Computed values

When beta-CoGa (+2.25% [001]/[110] shear strain) is calculated with AM05, the lowest optical phonon at the zone centre (negative if imaginary) is 235.2 cm⁻¹.

When triclinic Rb₂SiSe₃ (P-1) is calculated with DFT-PBEsol, the volume is 32.9 Å³/atom.

When PdAu (Pmma) is calculated with DFT-PBEsol, the volume is 15.8 Å³/atom.

We ran DFT (LDA) on triclinic TiSnS₂Se₂ (P1) and found that its density of states within about 0.4 eV of the Fermi level is 0.308 states/eV per atom.

When CoNi2In2 (P3m1) is calculated with DFT-PBEsol (remark: without LO-TO splitting), the highest zone-center phonon frequency is 242 cm-1.

We ran DFT-PBEsol on tetragonal LaRh₂Si₂N (I4/mmm) (+3% (100) biaxial strain) and found that its volume is 16.0 Å³/atom.

When AlAsO4 (Cmcm) is calculated with DFT-PBEsol, the formation energy is -2.02 eV/atom. In the lab, AlAsO4 (P3121) shows a formation enthalpy of -1431.1 kJ/mol (298.15 K).

When rhombohedral Be₂CdZn₂Te₅ (R3m) is calculated with DFT (r2SCAN), the mean electron effective mass is 0.15 m_e.